Computed values

LaSb2O4Cl (No. 123) by DFT-PBEsol => heat of formation -2.08 eV atom⁻¹
CuAl4 (No. 166) by PET-OMat-S (machine-learned potential) => heat of formation -0.05 eV atom⁻¹